1. Ni$_{3}$PtGe$_{4}$ (Pm, No. 6): PBE density of states within about 0.2 eV of the Fermi level 0.342 states/eV per atom, shear modulus (Hill average) 60.06 GPa, Young's modulus (Hill average) 157.0 GPa
2. Al$_{2}$YLaO$_{6}$ (R32, No. 155): PBE lattice constant a 5.370 Å, lattice constant c 13.02 Å, density 5.790 g/cm³, mean distance to the nearest neighbour 2.005 Å